Computed values

Q: What does r²SCAN give for monoclinic Pd3Si4 (C2/m)?
A: The minimum distance from Si to its nearest neighbors is 2.332 angstrom and the maximum first-shell bond length around silicon is 2.778 angstrom.

Task: estimate the r²SCAN result for monoclinic Ti3PtSi4 (Pm).
Answer: minimum distance from Si to its nearest neighbors 2.420 angstrom and maximum first-shell bond length around silicon 2.845 angstrom

Task: estimate the r²SCAN result for Sn4GeSi3 (Cm).
Answer: minimum distance from Si to its nearest neighbors 2.358 angstrom and maximum first-shell bond length around silicon 2.693 angstrom

Task: estimate the r²SCAN result for Y2Re2CSi2 (C2/m).
Answer: minimum distance from Si to its nearest neighbors 2.441 angstrom and maximum first-shell bond length around silicon 2.559 angstrom

Task: estimate the r²SCAN result for monoclinic FeSi (P21/c).
Answer: minimum distance from Si to its nearest neighbors 2.298 angstrom and maximum first-shell bond length around silicon 2.781 angstrom

Q: What does r²SCAN give for monoclinic ordered Ge2.5Si2.5C (Cm)?
A: The minimum distance from Si to its nearest neighbors is 1.979 angstrom and the maximum first-shell bond length around silicon is 2.480 angstrom.

Task: estimate the r²SCAN result for In4SiO8 (C2/m).
Answer: minimum distance from Si to its nearest neighbors 1.688 angstrom and maximum first-shell bond length around silicon 1.688 angstrom

Q: What does r²SCAN give for monoclinic Ag2ZnSiO4 (Pc)?
A: The minimum distance from Si to its nearest neighbors is 1.634 angstrom and the maximum first-shell bond length around silicon is 1.643 angstrom.

Task: estimate the PBEsol result for monoclinic SiO2 (P21/c).
Answer: minimum distance from Si to its nearest neighbors 1.605 angstrom and maximum first-shell bond length around silicon 1.625 angstrom

Task: estimate the HSE06 result for monoclinic ordered Sn1.5Si1.5N4 (Pm).
Answer: minimum distance from Si to its nearest neighbors 1.712 angstrom and maximum first-shell bond length around silicon 1.828 angstrom

Task: estimate the HSE06 result for monoclinic Al4SiO8 (C2/m).
Answer: minimum distance from Si to its nearest neighbors 1.724 angstrom and maximum first-shell bond length around silicon 1.850 angstrom

Q: What does r²SCAN give for monoclinic Sc5SiSe4S (C2/m)?
A: The minimum distance from Si to its nearest neighbors is 2.645 angstrom and the maximum first-shell bond length around silicon is 2.725 angstrom.

Q: What does HSE06 give for Ge3Sn3Si2 (Cm)?
A: The minimum distance from Si to its nearest neighbors is 2.377 angstrom and the maximum first-shell bond length around silicon is 2.622 angstrom.